Computed values

According to r2SCAN+rVV10, a vacuum-separated Hf0.5Zr0.5O2 (010) slab containing 8 cation planes and constructed from the non-centrosymmetric orthorhombic structure (space group Pca2_1) (polarization along the c axis, alternating Hf/Zr layers, coverage of 2 H2O per 27 Å² on each surface) (remark: not checked against measurements) has a total energy referenced to the bulk monoclinic (P21/c) crystal and isolated H2O molecules at T = 0 K of 11.2 meV per cation.

According to one-shot HSE06 on r2SCAN+rVV10 orbitals and geometries, an unsupported (011) nanosheet comprising 8 cationic layers of antipolar Pbca-HfO2 (H2O adsorbed on both surfaces at 6 per 72 Å² each, indexed to lattice parameters 10.0, 5.2 and 5.0 Å) (remark: not checked against measurements) has a total energy referenced to the bulk monoclinic (P21/c) crystal and isolated H2O molecules at T = 0 K of 34.0 meV per cation and a relative energy of the parent bulk polymorph, referenced to bulk monoclinic P21/c of 56.9 meV per cation.

At the r2SCAN on r2SCAN+rVV10 geometries level, an unsupported 8-cation-layer ZrO2 (101) slab cleaved from the monoclinic P21/c phase (3 H2O adsorbed on each surface per 42 Å² cell) (remark: not checked against measurements) shows a total energy referenced to the bulk monoclinic (P21/c) crystal and isolated H2O molecules at T = 0 K of -3.7 meV per cation.